Computed values

[r2SCAN] Zr3RuO (Cmcm): elastic shear modulus = 73.9 GPa, Young's modulus = 193 GPa